Computed values

r2SCAN meta-GGA run on low-density amorphous InGaZnO4 (5.24 g/cm³), O atom (bonded to 1 In, 1 Ga and 1 Zn; 2.59 Å from the defect) at interstitial H (charge -1; as H on metal; nearest metals In at 1.9 Å, In at 2.1 Å, Ga at 3.1 Å, Ga at 3.1 Å and Zn at 3.4 Å) (remark: not checked against measurements; a learned potential made the glass; usually not the lowest form at this charge; without the cell's charged background, about 0.2 eV higher per unit of positive charge; with the core hole its sign may differ) finished: ΔE_B(O 1s, initial state) with respect to the pristine-film O average = -0.49 eV, O 1s binding energy shift in the initial-state approximation, relative to the same atom without the defect = -0.03 eV